compound; space group; theory; result
Cs2RbVF6; R-3m, no. 166; r²SCAN+U; splitting between the top valence band and the next same-spin band 0.00 eV
CuInTe2; Pmn2_1, no. 31; r²SCAN+rVV10; "CIELAB lightness L* 61; CIE a* 5; b* coordinate in CIELAB colour space -5; chroma C* 7"
ZnTe6O13; R-3, no. 148; HSE06; "calculated smallest valence-to-conduction band separation at the same k-point 4.33 eV; calculated band gap with SOC 4.20 eV; calculated minimum vertical band gap in the presence of SOC 4.23 eV"
PdC10N2H10Cl2; P-1, no. 2; r²SCAN+rVV10; "C45 -0.1 GPa; C46 -1.3 GPa; C56 1.6 GPa"
Hf2MoPt; Fm-3m, no. 225; r2SCAN; "C11 330 GPa; C12 119 GPa; C44 80.6 GPa"
FrCaP; P4/nmm, no. 129; r²SCAN+rVV10; calculated electronic band gap 1.8 eV
Y2Mg3Au2; C2/m; r2SCAN; C46 -2.7 GPa
Ba3ZnSi2; P2_1/c, no. 14; r2SCAN; "energy above the hull (EAH) 42 meV/atom; crystal binding energy relative to isolated atoms 3.24 eV/atom; theoretical density 3.92 g cm⁻³"